With DFT-r2SCAN, we obtain for a Zn<sub>Co</sub> center in CoPtO<sub>2</sub> delafossite (1 in 7) a density of states within about 0.4 eV of the Fermi level of 0.260 states/eV per atom.